Computed values

crystal, space group, case, functional, remark, isotropic ¹⁷O hyperfine coupling a [MHz], axial ¹⁷O hyperfine coupling b (A∥ = a + 2b) [MHz]
alpha-Al2O3, "R-3c, #167", "Ru at an interstitial site, charge +1, spin 1/2, about Ci symmetry, nucleus: O with 4 Al at 1.89 to 2.13 Å and 1 Ru at 2.08 Å, 2.08 Å from the atom with the most spin, mean of 4 alike", r²SCAN on HSE06 geometries, in a test radical the isotropic part was over 25% off the all-electron value, -5.60, -1.45